Simulation summary

- BaCdZn$_{2}$ (R3m, #160): DFT-PBEsol theoretical energy band gap 0.00 eV
- PtCoO$_{2}$ delafossite, applied [1$\bar{1}$00]–[0001] shear of +3.38%: DFT-PBEsol average DOS within approximately ±0.2 eV of the Fermi level 0.179 states/eV per atom, ⟨v$_{F}$⟩ 6.186 10⁵ m/s, strain energy 3.045 meV atom⁻¹, shearing stress (τ) 2.860 GPa